r2SCAN meta-GGA gives ordered MgHfAs₁.₅P₀.₅ [Pm, #6] a V/N of 20.1 A^3/atom.